crystal & space group & functional & result \\
\hline
Eu3HgO & Pm-3m & r2SCAN & mean atomic volume 25.1 Å3/atom \\
Ho$_{2}$CuSb$_{4}$ & P-4m2 & r2SCAN+rVV10 & elongation of the Wulff polyhedron 1; flatness of the minimum-surface-energy crystal shape 1.093; proportion of the equilibrium particle surface occupied by the dominant facet type 24 %; mean specific surface energy of the Wulff polyhedron 0.99 J/m2; nanoparticle formation energy (size 5 nm) -0.602 eV per atom; sphericity of the Wulff shape 0.97 \\